Simulation summary

Formula; Space group; System; Functional; Remark; Result
VCr2; P2_1/m; -; PBEsol; -; near-Fermi-level density of states (DOS, window half-width ≈ 0.2 eV) 0.608 states/eV per atom
Au2GaPb2; Cmc2_1; -2.25% [100] uniaxial strain; HISS; -; near-Fermi-level density of states (DOS, window half-width ≈ 0.2 eV) 0.236 states/eV per atom
TiNiAl4; F222; -; r2SCAN; -; near-Fermi-level density of states (DOS, window half-width ≈ 0.2 eV) 0.720 states/eV per atom
ErPdAs; F-43m; -; WC; -; "near-Fermi-level density of states (DOS, window half-width ≈ 0.2 eV) 5.894 states/eV per atom; mean carrier speed at the Fermi energy 0.351 10⁵ m/s; near-EF spin polarization -95.38 %; max. atomic spin moment ms 2.606 Bohr magnetons"
TaWMo2C4; P3m1; -1% biaxial strain in the (0001) plane; r2SCAN; -; "near-Fermi-level density of states (DOS, window half-width ≈ 0.2 eV) 0.326 states/eV per atom; strain energy 5.417 meV/atom; ⟨σ∥⟩ (tension positive) -8.177 GPa"
FeTe3; P21/m; on the lattice of TiTe3; HSE06; -; near-Fermi-level density of states (DOS, window half-width ≈ 0.2 eV) 0.321 states/eV per atom
Ni2AuSn; Amm2; -; SOGGA; -; near-Fermi-level density of states (DOS, window half-width ≈ 0.2 eV) 0.692 states/eV per atom
Ti7InN2; Fm-3m; -; PBEsol+SOC; -; near-Fermi-level density of states (DOS, window half-width ≈ 0.2 eV) 1.072 states/eV per atom
LaAlO; P4/nmm; +2% biaxial strain parallel to (001), zero out-of-plane strain; HSE06; -; near-Fermi-level density of states (DOS, window half-width ≈ 0.2 eV) 0.387 states/eV per atom
A15 V3Pt; Pm-3n; +2% biaxial strain in the (001) plane; HSE06; -; near-Fermi-level density of states (DOS, window half-width ≈ 0.2 eV) 0.833 states/eV per atom
TaPd2Al; P6_3/mmc; -; r2SCAN; -; near-Fermi-level density of states (DOS, window half-width ≈ 0.2 eV) 0.591 states/eV per atom
CaNb2In4; I4/mmm; -; OFR2; -; near-Fermi-level density of states (DOS, window half-width ≈ 0.2 eV) 0.627 states/eV per atom
Hg7Cu; Cmmm; -; HISS; -; near-Fermi-level density of states (DOS, window half-width ≈ 0.2 eV) 0.245 states/eV per atom
ScPd6Ge2; P-62m; -; LDA; -; near-Fermi-level density of states (DOS, window half-width ≈ 0.2 eV) 0.306 states/eV per atom
RuNi2Al3; P-3m1; -; HISS; -; near-Fermi-level density of states (DOS, window half-width ≈ 0.2 eV) 0.325 states/eV per atom
Y2AuCd; Fm-3m; -; HSE06; -; "near-Fermi-level density of states (DOS, window half-width ≈ 0.2 eV) 0.496 states/eV per atom; mean carrier speed at the Fermi energy 6.714 10⁵ m/s"
AgCu2Al; Pm; uniaxial ε_[010] = +2.4%, ε⊥ = 0; rSCAN; -; near-Fermi-level density of states (DOS, window half-width ≈ 0.2 eV) 0.282 states/eV per atom
BaMgAu; P-62m; +3% uniaxial strain along [11-20]; PBEsol; doubtful: the cells may differ in a second way, such as a distortion that only some of them made, so their differences needn't come from the stated change; near-Fermi-level density of states (DOS, window half-width ≈ 0.2 eV) 0.755 states/eV per atom
Mo5Ru3Ni2; Cm; at a pressure of 7.5 GPa; HSE06; -; near-Fermi-level density of states (DOS, window half-width ≈ 0.2 eV) 0.632 states/eV per atom
Gd2BiO2; I4/mmm; -; PBEsol; -; "near-Fermi-level density of states (DOS, window half-width ≈ 0.2 eV) 0.140 states/eV per atom; near-EF spin polarization -10.67 %; max. atomic spin moment ms 6.830 Bohr magnetons"
Na6CdSn2; C2/m; -3% biaxial strain parallel to (100), zero out-of-plane strain; PBEsol; -; "near-Fermi-level density of states (DOS, window half-width ≈ 0.2 eV) 0.167 states/eV per atom; strain energy 8.741 meV/atom; ⟨σ∥⟩ (tension positive) -1.473 GPa"
Cu4In3Sn3; P3m1; same cell size and shape as Au4In3Sn3; r2SCAN; doubtful; near-Fermi-level density of states (DOS, window half-width ≈ 0.2 eV) 0.364 states/eV per atom
FePd6Co; P4/mmm; -; PBEsol; -; "near-Fermi-level density of states (DOS, window half-width ≈ 0.2 eV) 1.329 states/eV per atom; near-EF spin polarization -61.83 %; max. atomic spin moment ms 3.197 Bohr magnetons; atomic orbital magnetic moment (most magnetic element) 0.071 Bohr magnetons"
Ru4Rh; I4/m; -; vdW-DF-cx; -; near-Fermi-level density of states (DOS, window half-width ≈ 0.2 eV) 1.008 states/eV per atom